DFT results

With r2SCAN, we obtain for La₆In₅Al in No. 71 an electrons per atom (filled shells, La 5d) of 2.2, a band centre from the Fermi level (filled shells, La 5d) of -1.77 eV, an electrons per atom (filled shells, La 4f) of 0.1, a band centre from the Fermi level (filled shells, La 4f) of -1.00 eV, an electrons per atom (filled shells, In 5s) of 1.2 and a band centre from the Fermi level (filled shells, In 5s) of -5.38 eV.
With HSE06, we obtain for GdSc₂Se₄ in No. 10 a calculated band gap of 0.00 eV.
With r2SCAN, we obtain for Cu2MnSnSe2S2 in C2 an electrons per atom (filled shells, Cu 3d) of 9.8, a band centre from the valence band top (filled shells, Cu 3d) of -1.85 eV, an electrons per atom (filled shells, Mn 3d) of 5.3, a band centre from the valence band top (filled shells, Mn 3d) of -3.28 eV, an electrons per atom (filled shells, Sn 5s) of 1.3 and a band centre from the valence band top (filled shells, Sn 5s) of -8.77 eV.
With r2SCAN, we obtain for CaYP₇O₂₀ in No. 15 an electron mass (at 16° from the normal to the bc plane) of 0.59 m_e and an electron mass (across that direction) of 0.58 m_e.
Calculations on GeSbTe₃ in No. 148 with r2SCAN shifted to the HSE06 gap + spin-orbit coupling yield a refractive index at long wavelengths of 4.63, an electronic permittivity of 21.4, a refractive index at 589 nm of 4.49, a birefringence at long wavelengths of 0.398, a birefringence at 589 nm of 0.086 and an onset of direct absorption at 1 per μm of 0.38 eV.
With r2SCAN, we obtain for Ni₃IrB₂ in No. 12 a width of hyperbolic range of 0.00 eV and a mean interband ε2 from 800 to 2500 nm of 39.
With r2SCAN, we obtain for K₂IrH₂F₈ in No. 14 an electrons per atom (filled shells, K 3p) of 6.0, a band centre from the valence band top (filled shells, K 3p) of -11.72 eV, an electrons per atom (filled shells, Ir 5d) of 6.5, a band centre from the valence band top (filled shells, Ir 5d) of -3.17 eV, an electrons per atom (filled shells, H 1s) of 0.3 and a band centre from the valence band top (filled shells, H 1s) of -8.03 eV.
Calculations on Al₂SeSBr₂ in No. 8 with r2SCAN+rVV10 yield a calculated least direct gap of 3.58 eV.
Calculations on KUS₃ in No. 221 with r2SCAN+rVV10 yield a mean Bader charge (K) of 0.87 e, a mean Bader charge (U) of 2.17 e and a mean Bader charge (S) of -1.01 e.
Calculations on UHBr₂ in No. 160 with HSE06 yield a calculated band gap of 2.23 eV.
Calculations on K₂O₂ in No. 64 with r2SCAN yield an electron mass (along a) of 0.75 m_e, an electron mass (along b) of 1.2 m_e and an electron mass (along c) of 1.9 m_e.
Calculations on YCu₄Au in No. 216 with r2SCAN yield an electrons per atom (filled shells, Y 4d) of 2.5, a band centre from the Fermi level (filled shells, Y 4d) of -2.86 eV, an electrons per atom (filled shells, Cu 3d) of 9.8, a band centre from the Fermi level (filled shells, Cu 3d) of -3.03 eV, an electrons per atom (filled shells, Au 5d) of 9.6 and a band centre from the Fermi level (filled shells, Au 5d) of -4.83 eV.
Calculations on Y₂NiRh₃ in No. 194 with r2SCAN yield a net magnetic moment of 0.14 μB/atom.
Calculations on C₆H₁₆Cl₂CuN₈O₂S₂ in No. 14 with r2SCAN+rVV10 yield a mean Bader charge (Cl) of -0.76 e.
Calculations on Rb5Pu3O12 in P-62m with r2SCAN+U yield a mean Bader basin volume (Rb) of 24.6 Å³, a mean Bader basin volume (Pu) of 14.7 Å³ and a mean Bader basin volume (O) of 16.4 Å³.
With r2SCAN shifted to the HSE06 gap, we obtain for SrMnOSe in No. 11 a refractive index at 589 nm (at 56° from a) of 2.15, a refractive index at 589 nm (at 27° from c) of 2.24 and a refractive index at 589 nm (along b) of 2.29.